Calculated properties

B3LYP-D4/C-PCM with no outer waters gives the [GeOCl(OH)]²⁻ anion in water (trigonal pyramid, spin singlet) a bond length from Ge to Cl of 2.840 Å, a bond length from Ge to oxo of 1.750 Å and a bond length from Ge to hydroxide of 1.942 Å.